Computed values

At the GGA-PBE level, Fe at the Pt position (Fe(Pt)) (next to 6 Te) in PtSeTe (space group P3̄m1, no. 164) (1 out of 8) shows a D(E) averaged from about 0.4 eV below to about 0.4 eV above EF of 0.447 states/eV per atom, a DOS spin polarization near EF of -12.40 %, a net spin magnetic moment per cell of 1.116 μB and a max. atomic spin moment ms of 0.987 μB.
According to GGA-PBEsol, cubic NiAs₂ has a D(E) averaged from about 0.4 eV below to about 0.4 eV above EF of 0.269 states/eV per atom, a Voigt–Reuss–Hill shear modulus of 65.43 GPa, a Young's modulus E in the Hill approximation of 168.9 GPa, an elastic constant C11 of 276.9 GPa, an elastic constant C12 of 63.25 GPa and an elastic constant C44 of 46.61 GPa.
At the GGA-PBE level, Ta substituting for V in C15 ZrV2 (space group Fd-3m) (25% Ta) (remark: doubtful) shows a D(E) averaged from about 0.4 eV below to about 0.4 eV above EF of 1.798 states/eV per atom.
According to GGA-PBE, Fe2Pt3Ni3 (space group P-4m2) has a D(E) averaged from about 0.4 eV below to about 0.4 eV above EF of 0.946 states/eV per atom, a DOS spin polarization near EF of -49.76 % and a max. atomic spin moment ms of 3.106 μB.